Simulation summary

At the DFT (r2SCAN) level, Hf2TiVO8 in Cm (-2% biaxial strain in the (100) plane) shows a max. atomic spin moment ms of 0.746 μB, an E(ε) − E(0) of 9.011 meV per atom and an avg. in-plane stress (+ = tension) of -5.583 GPa.
According to DFT (PBE), palmierite-type Sr3P2O8 (+1.6% biaxial strain in the (0001) plane) has an average electron effective mass of 0.46 mₑ.
At the PET-MAD-S 1.6 (machine-learned potential) level, Pb2O3 in Cmcm (+2% uniaxial strain along [100]) shows an E(ε) − E(0) of 3.505 meV per atom and a uniaxial stress (tension positive) of 3.631 GPa.
At the DFT (r2SCAN) level, ordered In0.2Ga0.6Al0.2P in R3m (+2.25% biaxial strain in the (0001) plane, other dimensions held) shows a mh* (harmonic average over directions) of 0.273 mₑ, an E(ε) − E(0) of 13.13 meV per atom and an avg. in-plane stress (+ = tension) of 4.160 GPa.